First-principles data

Calculations on CsLuCl4 [P2/c] with r2SCAN+rVV10 yield a magnetic moment of 0.0 μ_B/atom. Calculations on CeScSbH [I4/mmm] with DFT-PBE yield a magnetic moment of 0.4 μ_B/atom. Calculations on La<sub>2</sub>Ni<sub>2</sub>Sn [Immm] with DFT-r2SCAN yield a magnetic moment of 0.0 μ_B/atom. Calculations on BeSiP<sub>2</sub> [P-4m2] with DFT-r2SCAN yield a magnetic moment of 0.0 μ_B/atom. Calculations on KHSO<sub>4</sub> (potassium acid sulfate) [P2<sub>1</sub>2<sub>1</sub>2<sub>1</sub>] with r2SCAN+rVV10 yield a magnetic moment of 0.0 μ_B/atom. Calculations on Ba3Ag2AuP3 [Cmcm] with r2SCAN+rVV10 yield a magnetic moment of 0.0 μ_B/atom. With DFT-PBE, we obtain for Hf<sub>2</sub>GeO<sub>6</sub> [P4<sub>2</sub>/mnm] a magnetic moment of 0.0 μ_B/atom. Calculations on ThU<sub>2</sub>O<sub>6</sub> [Immm] with DFT-r2SCAN yield a magnetic moment of 0.0 μ_B/atom.